First-principles data

## ZnAlPS [R3m]
r²SCAN results
ω_max: 498 1/cm
zone-center wavenumber ν_LO of the highest longitudinal mode: 498 1/cm
phonon band centre: 262 1/cm
Θ_D from the first moment of the phonon DOS: 502 K
largest phonon DOS gap: 33 1/cm
ZPVE: 48.6 meV atom⁻¹

## Rb2Cu2TiS4 [P4_2/mcm]
r²SCAN results
ω_max: 460 1/cm
zone-center wavenumber ν_LO of the highest longitudinal mode: 460 1/cm
phonon band centre: 184 1/cm
Θ_D from the first moment of the phonon DOS: 352 K
largest phonon DOS gap: 101 1/cm
ZPVE: 34.1 meV atom⁻¹

## KC3O5N4H [P-1]
r²SCAN results
ω_max: 3247 1/cm
zone-center wavenumber ν_LO of the highest longitudinal mode: 3247 1/cm
phonon band centre: 720 1/cm
Θ_D from the first moment of the phonon DOS: 1382 K
largest phonon DOS gap: 1668 1/cm
ZPVE: 133.9 meV atom⁻¹

## NaCu(SO4)F [C2/c]
r²SCAN results
ω_max: 1220 1/cm
zone-center wavenumber ν_LO of the highest longitudinal mode: 1220 1/cm
phonon band centre: 422 1/cm
Θ_D from the first moment of the phonon DOS: 809 K
largest phonon DOS gap: 307 1/cm
ZPVE: 78.5 meV atom⁻¹

## Ti3Se [Cmcm]
r²SCAN results
ω_max: 309 1/cm
phonon band centre: 212 1/cm
Θ_D from the first moment of the phonon DOS: 407 K
largest phonon DOS gap: 0 1/cm
ZPVE: 39.5 meV atom⁻¹
mass-specific isochoric heat capacity at 298 K: 0.408 J g⁻¹ K⁻¹

## reedmergnerite (NaSi3BO8)
r²SCAN results
ω_max: 1251 1/cm
zone-center wavenumber ν_LO of the highest longitudinal mode: 1251 1/cm
phonon band centre: 555 1/cm
Θ_D from the first moment of the phonon DOS: 1065 K
largest phonon DOS gap: 31 1/cm
ZPVE: 103.3 meV atom⁻¹

## Tl2HfSe3 [P21/m]
r2SCAN+rVV10 results
ω_max: 217 1/cm
zone-center wavenumber ν_LO of the highest longitudinal mode: 217 1/cm
phonon band centre: 100 1/cm
Θ_D from the first moment of the phonon DOS: 192 K
largest phonon DOS gap: 0 1/cm
ZPVE: 18.6 meV atom⁻¹

## CaZn2 [P6_3/mmc]
r²SCAN results
ω_max: 213 1/cm
phonon band centre: 130 1/cm
Θ_D from the first moment of the phonon DOS: 250 K
largest phonon DOS gap: 0 1/cm
ZPVE: 24.3 meV atom⁻¹
mass-specific isochoric heat capacity at 298 K: 0.422 J g⁻¹ K⁻¹

## CoSbS3 [Pnma]
r²SCAN results
ω_max: 379 1/cm
phonon band centre: 228 1/cm
Θ_D from the first moment of the phonon DOS: 438 K
largest phonon DOS gap: 0 1/cm
ZPVE: 42.4 meV atom⁻¹
mass-specific isochoric heat capacity at 298 K: 0.402 J g⁻¹ K⁻¹

## AlGeSe [R-3m]
r2SCAN+rVV10 results
ω_max: 417 1/cm
phonon band centre: 209 1/cm
Θ_D from the first moment of the phonon DOS: 402 K
largest phonon DOS gap: 58 1/cm
ZPVE: 39.0 meV atom⁻¹
mass-specific isochoric heat capacity at 298 K: 0.378 J g⁻¹ K⁻¹

## monoclinic SrBiO3
r²SCAN results
ω_max: 565 1/cm
phonon band centre: 245 1/cm
Θ_D from the first moment of the phonon DOS: 470 K
largest phonon DOS gap: 17 1/cm
ZPVE: 45.6 meV atom⁻¹
mass-specific isochoric heat capacity at 298 K: 0.314 J g⁻¹ K⁻¹

## Ba2Sn3O8 [C2/m]
r²SCAN results
ω_max: 634 1/cm
zone-center wavenumber ν_LO of the highest longitudinal mode: 634 1/cm
phonon band centre: 320 1/cm
Θ_D from the first moment of the phonon DOS: 615 K
largest phonon DOS gap: 0 1/cm
ZPVE: 59.6 meV atom⁻¹

## Sr2CuCrO3S [P4/nmm]
r²SCAN results
ω_max: 717 1/cm
zone-center wavenumber ν_LO of the highest longitudinal mode: 695 1/cm
phonon band centre: 261 1/cm
Θ_D from the first moment of the phonon DOS: 500 K
largest phonon DOS gap: 40 1/cm
ZPVE: 48.5 meV atom⁻¹

## LaSc3(BO3)4 [C2/c]
r²SCAN results
ω_max: 1426 1/cm
zone-center wavenumber ν_LO of the highest longitudinal mode: 1426 1/cm
phonon band centre: 521 1/cm
Θ_D from the first moment of the phonon DOS: 999 K
largest phonon DOS gap: 209 1/cm
ZPVE: 96.8 meV atom⁻¹

## Cs2AgPbF6 [Fm-3m]
r²SCAN results
remark: may be too low, without LO-TO splitting
ω_max: 358 1/cm

## GdCrO3 [Pnma]
r2SCAN+U results
ω_max: 707 1/cm
phonon band centre: 355 1/cm
Θ_D from the first moment of the phonon DOS: 681 K
largest phonon DOS gap: 92 1/cm
ZPVE: 66.1 meV atom⁻¹
mass-specific isochoric heat capacity at 298 K: 0.372 J g⁻¹ K⁻¹

## Sr6CuRu2O12 [C2/m]
r²SCAN results
ω_max: 767 1/cm
zone-center wavenumber ν_LO of the highest longitudinal mode: 763 1/cm
phonon band centre: 287 1/cm
Θ_D from the first moment of the phonon DOS: 550 K
largest phonon DOS gap: 20 1/cm
ZPVE: 53.3 meV atom⁻¹

## Bi3(TeO6)(BO3) [P6_3]
r²SCAN results
ω_max: 1315 1/cm
zone-center wavenumber ν_LO of the highest longitudinal mode: 1315 1/cm
phonon band centre: 379 1/cm
Θ_D from the first moment of the phonon DOS: 727 K
largest phonon DOS gap: 313 1/cm
ZPVE: 70.5 meV atom⁻¹

## galena (PbS) [Fm-3m]
r2SCAN+rVV10 results
ω_max: 246 1/cm
zone-center wavenumber ν_LO of the highest longitudinal mode: 225 1/cm
phonon band centre: 113 1/cm
Θ_D from the first moment of the phonon DOS: 216 K
largest phonon DOS gap: 0 1/cm
ZPVE: 21.0 meV atom⁻¹
experiment: zone-centre LO phonon = 212 cm⁻¹ (single crystal, 298 K, infrared reflectivity oscillator fit), Debye temperature = 220 K (calorimetric, average over 20-260 K)

## KTeF5 [Pbcm]
r²SCAN results
ω_max: 630 1/cm
zone-center wavenumber ν_LO of the highest longitudinal mode: 630 1/cm

## BaCa2Te3 [P-3m1]
r2SCAN+rVV10 results
ω_max: 214 1/cm
phonon band centre: 110 1/cm
Θ_D from the first moment of the phonon DOS: 211 K
largest phonon DOS gap: 0 1/cm
ZPVE: 20.5 meV atom⁻¹
mass-specific isochoric heat capacity at 298 K: 0.243 J g⁻¹ K⁻¹

## Ag2BiInS4 [Pmn2_1]
r2SCAN+rVV10 results
ω_max: 365 1/cm
zone-center wavenumber ν_LO of the highest longitudinal mode: 360 1/cm
phonon band centre: 156 1/cm
Θ_D from the first moment of the phonon DOS: 299 K
largest phonon DOS gap: 18 1/cm
ZPVE: 28.9 meV atom⁻¹

## Hf6Co16Si7 [Fm-3m]
r²SCAN results
ω_max: 456 1/cm
phonon band centre: 237 1/cm
Θ_D from the first moment of the phonon DOS: 455 K
largest phonon DOS gap: 43 1/cm
ZPVE: 44.1 meV atom⁻¹
mass-specific isochoric heat capacity at 298 K: 0.290 J g⁻¹ K⁻¹

## Li8Bi2PdO10 [C2/m]
r²SCAN results
ω_max: 707 1/cm
zone-center wavenumber ν_LO of the highest longitudinal mode: 707 1/cm
phonon band centre: 340 1/cm
Θ_D from the first moment of the phonon DOS: 653 K
largest phonon DOS gap: 0 1/cm
ZPVE: 63.3 meV atom⁻¹

## Ag3FeF7 [Cmmm]
r2SCAN+U results
remark: has imaginary modes; may be too low, without LO-TO splitting
ω_max: 578 1/cm

## Cu2CoCrO4 [P-3m1]
r2SCAN+U results
ω_max: 768 1/cm
phonon band centre: 395 1/cm
Θ_D from the first moment of the phonon DOS: 759 K
largest phonon DOS gap: 19 1/cm
ZPVE: 73.5 meV atom⁻¹
mass-specific isochoric heat capacity at 298 K: 0.478 J g⁻¹ K⁻¹

## Nb4Ni2N [Fd-3m]
r²SCAN results
ω_max: 588 1/cm
phonon band centre: 241 1/cm
Θ_D from the first moment of the phonon DOS: 463 K
largest phonon DOS gap: 255 1/cm
ZPVE: 44.9 meV atom⁻¹
mass-specific isochoric heat capacity at 298 K: 0.304 J g⁻¹ K⁻¹

## Ca3Ga2P4 [C2/c]
r²SCAN results
ω_max: 386 1/cm
zone-center wavenumber ν_LO of the highest longitudinal mode: 386 1/cm
phonon band centre: 204 1/cm
Θ_D from the first moment of the phonon DOS: 391 K
largest phonon DOS gap: 0 1/cm
ZPVE: 37.9 meV atom⁻¹

## CaY2RhO6 [P21/c]
r²SCAN results
remark: has imaginary modes; may be too low, without LO-TO splitting
ω_max: 662 1/cm

## goethite (FeO(OH)) [Pnma]
r2SCAN+U results
ω_max: 3436 1/cm
zone-center wavenumber ν_LO of the highest longitudinal mode: 3436 1/cm
phonon band centre: 699 1/cm
Θ_D from the first moment of the phonon DOS: 1342 K
largest phonon DOS gap: 2292 1/cm
ZPVE: 130.1 meV atom⁻¹

## Ca4MgSi2N6 [Fddd]
r²SCAN results
ω_max: 960 1/cm
zone-center wavenumber ν_LO of the highest longitudinal mode: 960 1/cm
phonon band centre: 402 1/cm
Θ_D from the first moment of the phonon DOS: 772 K
largest phonon DOS gap: 79 1/cm
ZPVE: 74.8 meV atom⁻¹

## KGd2CuS4 [Cmcm]
r²SCAN results
ω_max: 328 1/cm
zone-center wavenumber ν_LO of the highest longitudinal mode: 327 1/cm
phonon band centre: 171 1/cm
Θ_D from the first moment of the phonon DOS: 328 K
largest phonon DOS gap: 29 1/cm
ZPVE: 31.8 meV atom⁻¹